Calculated properties

B3LYP-D4/C-PCM with 12 explicit outer waters predicts that [Ga(C3H4N2)2(H2O)4]³⁺(aq) (octahedral, singlet, ligand bound by 2 ring N, protonated at ring N ×2; ligand, in any protonation state: imidazole) has a ⟨r(Ga–N_ring)⟩ of 2.026 Å, a mean bond length ⟨Ga–Ow⟩ of 2.022 Å, a hydrogen-bond number NHB (donor: solute, acceptor: outer waters) of 9 and a number of hydrogen bonds accepted from outer-sphere water molecules of 0.00.